DFT-r2SCAN predicts that Ga₄CoRuSc₃ in P-6 (biaxial ε∥ = -0.8%, (0001) plane) has an ε⊥ (normal to the (0001) plane) of 0.946 %.
DFT-r2SCAN gives Ga5AlAs4Sb2 in P3m1 (+2.4% biaxial strain in the (0001) plane) an ε⊥ (normal to the (0001) plane) of -0.835 %.
DFT-PBEsol gives Fe₃MnSi₄ in R3 (biaxial ε∥ = +1.6%, (0001) plane) an ε⊥ (normal to the (0001) plane) of -0.865 %.
DFT-HSE06 predicts that WY₆S₁₂ in R-3 (biaxial ε∥ = -2.4%, (0001) plane) has an ε⊥ (normal to the (0001) plane) of 2.848 %.
DFT-r2SCAN predicts that CuAuBr₆ in R-3 (biaxial ε∥ = -1%, (0001) plane) has an ε⊥ (normal to the (0001) plane) of 0.869 %.
DFT-r2SCAN predicts that V₃TiC₃ in R3m (biaxial ε∥ = -3%, (0001) plane) has an ε⊥ (normal to the (0001) plane) of 2.221 %.
r2SCAN+D3(BJ) gives Pt5SSe4Te5 in P3m1 (-0.5% biaxial strain in the (0001) plane) an ε⊥ (normal to the (0001) plane) of 0.773 %.
DFT-r2SCAN gives Mn₅Si₃ in P6₃/mcm (biaxial ε∥ = +0.5%, (0001) plane) an ε⊥ (normal to the (0001) plane) of -0.287 %.